Computed values

Within DFT (r2SCAN), HfFe4Ge2 (space group P42/mnm) is found to have an enthalpy of formation of -0.18 eV per atom.

Within hybrid DFT (HSE06), B<sub>5</sub>C<sub>2</sub> (space group Cc) is found to have a computed E<sub>g</sub> of 3.07 eV.

Co<sub>4</sub>Fe<sub>8</sub>O<sub>30</sub>P<sub>3</sub>V<sub>3</sub> (space group C2) was studied in r²SCAN+U, where its lowest energy among non-FM spin configurations, referenced to FM equals -70 meV per magnetic atom.

Pb<sub>2</sub>PoS (space group R-3m) was studied in r²SCAN+rVV10, where its B<sub>0</sub> equals 50 GPa.

Within r²SCAN+U, Mn2TiWO6 (space group P1) is found to have a magnetic moment per atom of 0.80 Bohr magnetons per atom.

Ga<sub>2</sub>LaP<sub>3</sub> (space group Pc) was studied in r²SCAN+rVV10, where its atomic volume equals 22.5 Å^3/atom.

Within DFT (r2SCAN), Ge<sub>2</sub>NbO<sub>6</sub> (space group P2<sub>1</sub>/c) is found to have a mass per unit volume of 6.09 g cm⁻³, a decomposition energy (negative if stable) of 56 meV/atom and an atomisation energy per atom of 5.60 eV per atom.

Within DFT (r2SCAN), Pt<sub>2</sub>ScTi (space group P-1) is found to have a magnetic moment per atom of 0.00 Bohr magnetons per atom.

Within DFT (r2SCAN), MgNpO<sub>6</sub>Ru (space group Pmmn) (remark: the magnetic order is undecided) is found to have a maximum on-site magnetic moment of 1.16 μ_B, a saturation magnetic polarisation J<sub>s</sub> of 0.06 T and a magnitude of the spin polarization at the Fermi level of 47 %.

Within hybrid DFT (HSE06), Cs<sub>4</sub>Ge<sub>8</sub>Sn (space group P1) is found to have a computed E<sub>g</sub> of 2.10 eV.

lithium metaborate (space group P4<sub>1</sub>2<sub>1</sub>2) was studied in DFT (r2SCAN), where its mass per unit volume equals 2.85 g cm⁻³, its decomposition energy (negative if stable) equals 19 meV/atom and its atomisation energy per atom equals 5.91 eV per atom. Experimentally, LiBO2 (P21/c) has a density of 2.18 g/cm³.

Within DFT (r2SCAN), AuO<sub>6</sub>Ru<sub>2</sub>Y (space group P4/nbm) is found to have a maximum on-site magnetic moment of 0.73 μ_B, a saturation magnetic polarisation J<sub>s</sub> of 0.00 T and a lowest energy among non-FM spin configurations, referenced to FM of -67 meV per magnetic atom.